Computed values

Task: estimate the PET-OMat-S (machine-learned potential) result for Si substituting for Ge (site 1 of 8) in Y4FeGe8 [Pmm2] (1 in 16).
Answer: substitution energy 0.30 eV

Task: estimate the MACE-MPA-0 (machine-learned potential) result for Se substituting for O (site 2 of 3) in Ba6O5F [C2/m] (1 in 15).
Answer: substitution energy 2.48 eV